Calculated properties

When a Cu interstitial defect (Cu_i) in InAlP2 (indium aluminum phosphide) in P-4m2 is calculated with r2SCAN with HSE06 band edges + a hydrogenic model with r2SCAN's band mass (remark: a lower state may be missing; less sure for a partly filled d or f shell), the transition level above valence band (+1/0) is 2.22 eV and the transition level below conduction band (+1/0) is 0.05 eV.
We ran rev-vdW-DF2 on the transition state of nitrogen in-diffusion at the silicon-terminated TaSi2(10-12) surface (end states: most stable surface site and most stable subsurface site down to 2.15 Å, moving atom: the most weakly adsorbed of 5 N per cell (4.9 nm⁻²), others remain adsorbed) and found that its largest displacement of a host atom (in the cell, from all its N atoms together) is 1.48 Å and its strain energy of the host lattice (in the cell, from all its N atoms together) is 4.32 eV.